First-principles data

DFT-r2SCAN run on Zn₂Ni₃La₂ (C2/m) finished: number of electrons in occupied 5d states per La atom = 2.6, band center ε_5d − EF of occupied La states = -2.30 eV, number of electrons in occupied 4f states per La atom = 0.2, band center ε_4f − EF of occupied La states = -1.61 eV, number of electrons in occupied 3d states per Ni atom = 8.9, band center ε_3d − EF of occupied Ni states = -1.76 eV